{"formula": "[Sn(C2O4)2]2- in aqueous media", "case": "distorted seesaw, singlet, ligand bound by 4 carboxyl O; ligand, in any protonation state: oxalate", "xc": "B3LYP-D4/C-PCM with no outer waters", "zero-point vibrational energy (ZPVE) [kJ/mol]": 134.2, "Sn coordination number": 4}